DFT results

wurtzite AlN, $\mathrm{Ca_{Al}}$-$\mathrm{Be_{Al}}$ pair, charge -1, spin 1/2, about C1 symmetry, nucleus: Al with 4 N at 1.85 to 1.92 Å, 1.92 Å from the atom with the most spin
functional: DD-PBE0 on HSE06 geometries
quadrupole coupling eQVzz/h of ²⁷Al: 5.83 MHz
net spin on the atom (in its Voronoi cell): 0.002 electrons

alpha-Al2O3 [R-3c], Sc on Al's site, charge -1, spin 1/2, about C1 symmetry, nucleus: Al with 6 O at 1.84 to 2.00 Å, 2.85 Å from the atom with the most spin
functional: DD-PBE0 on HSE06 geometries
quadrupole coupling eQVzz/h of ²⁷Al: 2.46 MHz
net spin on the atom (in its Voronoi cell): 0.002 electrons